Calculated properties

r2SCAN+rVV10 predicts that one H2 molecule in amorphous SiO2 of ordinary density, built by bond switching (at one cell's bottleneck, centred 2.53 Å from the nearest atom of the undisturbed glass, closest contact H to O 2.58 Å, at the transition state) (remark: the glass is a bond-switching model) has a harmonic wavenumber of the guest with the glass held still (highest mode) of 4420 cm-1, a harmonic wavenumber of the guest with the glass held still (2nd highest mode) of 520 cm-1, a harmonic wavenumber of the guest with the glass held still (3rd highest mode) of 210 cm-1 and a harmonic wavenumber of the guest with the glass held still (4th highest mode) of 190 cm-1.